- 4H-carborundum, (Ge_Si + H_i) complex, 4H phase, q = +1, Si lattice site with 4 Si–C distances of 1.89–1.90 Å: r2SCAN (remark: such values missed their lab check) initial-state C 1s core-level shift ΔE_B with respect to the perfect crystal for the atom at 0.5 Å from the defect centre 1.52 eV, initial-state C 1s BE shift vs. the perfect crystal (avg. of 2 atoms, 2.8 Å from defect center) 0.66 eV, initial-state C 1s core-level shift ΔE_B with respect to the perfect crystal for the atom at 2.9 Å from the defect centre 0.71 eV, initial-state C 1s core-level shift ΔE_B with respect to the perfect crystal for the atom at 3.3 Å from the defect centre 0.58 eV, initial-state C 1s BE shift vs. the perfect crystal (avg. of 2 atoms, 3.4 Å from defect center) 0.44 eV